DFT results

amorphous multicomponent oxide with In, Ga and Zn cations in a mole ratio of 3:2:1, O atom (neighbours Ga at 1.90 Å (which has 5 O), Zn at 1.93 Å (4 O), Zn at 1.97 Å (5 O), In at 2.64 Å (5 O); 2.66 Å from the defect) at an O vacancy (charge +2; the missing O was bonded to 2 In, 1 Ga and 1 Zn; nearest metals In at 2.4 Å, In at 2.5 Å, Ga at 2.6 Å, Zn at 2.9 Å and Zn at 3.0 Å) by LAK with a full core hole on r2SCAN geometries (remark: such values missed their lab check; a learned potential made the glass) → shift in the O K-edge absorption threshold with respect to the same atom without the defect -0.55 eV, O K-edge absorption centroid shift relative to the same atom without the defect -0.06 eV
amorphous multicomponent oxide with In, Ga and Zn cations in a mole ratio of 1:2:1, Ga atom (bonded to 4 O at 1.82 to 1.85 Å), quenched structure 7, no defects by r2SCAN with semicore states (remark: such values missed their lab check; a learned potential made the glass) → ⁷¹Ga quadrupole coupling C_Q (eQV_zz/h) -12.3 MHz